Simulation summary

TS3 (aqueous W–O cleavage by HF2⁻, WO2(OH)-OWO2OH cluster model of WO3), 4 further explicit waters, etchant at 1 mol/L, a path on which the metal first binds the new group; at this point: H transfer by ωB97M-V/SMD//B3LYP-D4 -> WBI of the W–O bond to the leaving group 0.23, IAO net charge q(W) of the central atom 2.20 e, IAO atomic charge on the departing O atom -0.84 e
second intermediate (Int2) for HF2⁻ attack on WO2(OH)-OWO2OH (a cluster representing WO3) leading to W–O bond rupture in water, 3 further explicit waters, etchant at 1 mol/L, a path on which the metal first binds the new group; at this point: with the bond whole and a new group other than water on the metal by ωB97M-V/SMD//B3LYP-D4 -> WBI of the W–O bond to the leaving group 0.81